Calculated properties

| Formula | Symmetry | System | Functional | Remark | Result |
|---|---|---|---|---|---|
| HF₂⁻-induced splitting of Si(OSiH₃)(OH)F-OSiH₃ (SiO₂ model cluster) at its Si–O bond under aqueous conditions | - | 3 additional explicit H₂O, etchant at 1 mol L⁻¹, associative reaction path | DLPNO-CCSD(T)/CBS//B3LYP-D4 plus ωB97M-V/SMD solvation | this method missed its lab check | ΔG‡ at 25 °C (maximum rise in G from the reactants or any prior minimum) 49.3 kJ mol⁻¹; log10(k_Eyring/s⁻¹) per bond at 25 °C with 1 mol/L etchant 4.1 |
| a-Si₃N₄ with an areal density of 4.3 per nm² for NH₂ and 4.3 per nm² for NH | - | reaction N-H* + RuCpEt(CO)2 → N-RuEt(CO)2* + CpH (RuCpEt(CO)2 = dicarbonyl(cyclopentadienyl)(ethyl)ruthenium) at a full inhibitor layer of acetic acid (bound by AcOH + NH2* → C2H3O2* + NH3; 4.3 per nm²), at a gas pressure of 10 Pa, in a 1.16 nm² simulation cell | transition-state theory on ωB97M-V//r2SCAN+rVV10 | not checked against measurements; its edge-sharing tetrahedra may be unusually reactive; one patch of a glass that a learned potential made; the slab has a lower form; with estimated vibrations | log10 of the forward rate constant from the adsorbed state (s⁻¹) at 250 °C -17.5 |
| interstitial H in amorphous In-Ga-Zn oxide (In:Ga:Zn = 2:1:3) | - | mean over 8 sites with 2 In + 1 Zn around the hydroxyl's O, Fermi level at the conduction band minimum, against ½H2 | HSE06 hybrid DFT | a learned potential made the glass; not checked against measurements | E_f (q = +1) -0.83 eV |
| gas-phase dissociative ionization e⁻ + MoF5(SMe) → MoF4(SMe) + F⁺ + 2 e⁻ | - | - | ωB97M-V//ωB97X-D3(BJ) | not checked against measurements | thermochemical onset at 0 K 20.32 eV |
| CH₃NCH₂(a) → CH₂NCH₂(a) + H(a) on CoAl(110)-Al/Co | - | - | RPBE//rev-vdW-DF2 | - | activation energy from the adsorbed reactant 0.83 eV; transition-state level on the energy profile, with the gas-phase reactant as zero -0.12 eV |
| H-transfer step from adsorbed CH₄ to the Mo(110) surface, CH₄* → CH₃* + H* | - | - | rev-vdW-DF2 | - | transition-state C–H bond length for the bond being broken 1.37 Å; magnitude of the imaginary vibrational wavenumber at the saddle point, slab kept rigid 1002 cm^-1; net Bader charge on the adsorbate in the activated complex -0.33 e; zero-point energy correction to the forward activation energy -0.15 eV |
| Si₂H₆/NiSi(010) (Ni/Si-terminated, axis convention b < a < c) | - | - | detailed balance with unit sticking on rev-vdW-DF2 | this method missed its lab check on binding energies | log10 of the desorption rate constant in s⁻¹ at 200 °C 6.5; log10 of the desorption rate constant in s⁻¹ at 300 °C 8.2; log10 of the desorption rate constant in s⁻¹ at 400 °C 9.4 |
| wurtzite AlN with B on 25% of the cation sites, with the dopants confined to every second basal plane | - | stress-free, Al36B12N48 cell, uniform polarization reversal through the layered hexagonal structure | r2SCAN meta-GGA | - | P_sp (half the switching charge along c) 150.1 μC cm⁻² |
| dissociation of SiI₂N(C(CH₃)(NCH₃))(CH₃)* into Me-amd* and SiI₂* on the Ni-terminated δ-Ni₂Si(100) surface (axes b < a < c) | - | Me-amd: N,N'-dimethylacetamidinate | rev-vdW-DF2 | the barrier may be too low, as DFT didn't follow the whole path | transition-state N–Si bond length for the bond being broken 2.42 Å; magnitude of the imaginary vibrational wavenumber at the saddle point, slab kept rigid 104 cm^-1; net Bader charge on the adsorbate in the activated complex -0.18 e; zero-point energy correction to the forward activation energy -0.03 eV |
| zinc-blende SiGe | F-43m | Fe on Si's site, an ordered alloy, net spin 5 μB at charge -1 and 4 μB at charge -2 | HSE06 hybrid DFT | such barriers missed their lab check, and real ones can be far lower | classical barrier for electron capture at charge state -1 (configuration-coordinate diagram) 0.23 eV; E_b (Marcus), electron capture, q = -1 0.22 eV |
| baddeleyite-type HfO₂ | - | ruthenium replacing hafnium, charge -1, spin 1/2, about C1 symmetry, nucleus: O with 3 Hf at 2.12 to 2.24 Å and 1 Ru at 2.18 Å, 2.18 Å from the atom with the most spin | HSE06 hybrid DFT | - | oxygen-17 hyperfine interaction tensor eigenvalue closest to zero -5.90 MHz; oxygen-17 hyperfine interaction tensor eigenvalue with the middle absolute value -6.92 MHz; ¹⁷O A-tensor eigenvalue of largest magnitude -17.8 MHz; A_iso^core(¹⁷O) 1.83 MHz |
| AlH2(CH3) adsorbed on Al-terminated Al3Ti(110) | - | - | optB88-vdW//rev-vdW-DF2 | the same calculation in rev-vdW-DF2 missed its lab check | adsorption energy E_ads (negative = bound) -1.91 eV; formation energy, ΔE_form, using solid Al, CH₄ gas and H₂ gas as references -0.50 eV |